Computed values

HSbSr₂ (space group P4/mmm, no. 123), donors: 5, acceptors: 5, bias: 0.3, permittivity: 16.5 by HSE06 with spin-orbit coupling, on the junction's k-mesh → calculated bandgap of the junction crystal including SOC 0.28 eV
K₂PbO₂ (potassium plumbite) (space group P1̄, no. 2) by HSE06 with spin-orbit coupling, on the junction's k-mesh → calculated bandgap of the junction crystal including SOC 2.72 eV
GaMg₂N₄Sb (space group Pc, no. 7), donors: 5, acceptors: 5, bias: 0.3 by HSE06 with spin-orbit coupling, on the junction's k-mesh → calculated bandgap of the junction crystal including SOC 2.89 eV
SnSr₂ (space group Pnma, no. 62) by HSE06 with spin-orbit coupling, on the junction's k-mesh → calculated bandgap of the junction crystal including SOC 0.57 eV
SrSnTeO6 (space group P312) by HSE06 with spin-orbit coupling, on the junction's k-mesh → calculated bandgap of the junction crystal including SOC 4.59 eV
Mg₂O₄Pt (space group Imma, no. 74) by HSE06 with spin-orbit coupling, on the junction's k-mesh → calculated bandgap of the junction crystal including SOC 2.96 eV
O₄PtZn₂ (space group Imma, no. 74) by HSE06 with spin-orbit coupling, on the junction's k-mesh → calculated bandgap of the junction crystal including SOC 2.45 eV